Computed values

Within DFT-PBE, a rocksalt CsCl(110) slab (22.5 Å thick film) is found to have a surface formation energy of 0.18 J m⁻².
ordered In0.5Ga0.5AlO3 in Cm, #8 was studied in DFT (LDA), where its average nearest-neighbor distance around Ga (CN = 4) equals 1.889 angstrom and its average nearest-neighbor distance around In (CN = 4) equals 2.013 angstrom.
fluorite-type MgF2 in Fm-3m, #225 was studied in DFT-PBEsol, where its lattice parameter a equals 4.924 angstrom, its crystallographic density Dx equals 3.466 g/cm^3, its ⟨dNN⟩ equals 2.132 angstrom and its average nearest-neighbor distance around Mg (CN = 8) equals 2.132 angstrom. Experimentally, MgF2 (P42/mnm) has a density of 3.148 g/cm³ (theoretical density).
Within DFT-r2SCAN, ordered Sn0.25Si0.75O2 in Pmmm, #47 (remark: doubtful: it includes the strain energy of another functional's geometry) is found to have a heat of formation of -2.50 eV atom⁻¹.
Within PBE+D3(BJ), ordered Sn0.2Si0.8C in R3m, #160 is found to have a calculated largest Eg near the Fermi energy of 0.727 eV and a calculated highest occupied to lowest unoccupied eigenvalue gap of 0.727 eV.
Within DFT-HSE06, an ordered Ga0.5Al0.5As0.5Sb0.5(11-20) slab in P3m1, #156 (8.4 Å thick film) is found to have an E_vac − E_CBM of 3.66 eV.
Within DFT-PBEsol, a NiCoFe(100) slab in C2/m, #12 (18.1 Å thick film) is found to have a net magnetization of 1.63 μ_B/atom.
a LiZrSiAs(100) slab in P4/nmm, #129 (5.4 Å thick film) was studied in DFT-PBE, where its vacuum work function equals 4.14 eV.
Within DFT-r2SCAN, NbNiO4 in P2/c, #13 is found to have a maximum local spin moment of 0.890 μB.
Within PET-OMat-S (machine-learned potential), Co2SbAsSe2 in P2_1, #4 is found to have a wavenumber of the lowest-lying optical phonon at the Brillouin zone centre (negative if imaginary) of 103.8 cm^-1.
Within SCAN, the point defect Cd_{Na} (site 1 of 2) in ordered K0.2Na0.8Cl in C2/m, #12 (1 out of 12) is found to have a calculated largest Eg near the Fermi energy of 3.239 eV and a calculated highest occupied to lowest unoccupied eigenvalue gap of 0.692 eV.
MnAl in P4/mmm was studied in DFT (LDA), where its density of states N(E) averaged over approximately EF ± 0.2 eV equals 0.552 states/eV per atom, its ⟨vF⟩ equals 4.530 10⁵ m/s, its near-EF spin polarization equals -43.08 % and its maximum local spin moment equals 2.494 μB. As measured, MnAl (τ, P4/mmm) has an ordered moment of 1.94 μB (for Mn).